{"formula": "C49 TiSi2", "sg": "Cmcm", "case": "Ge substituting for Si (12-fold site), 12.5% Ge", "xc": "DFT (PBEsol)", "DOS within ~0.4 eV of E_F [states/eV per atom]": 0.289}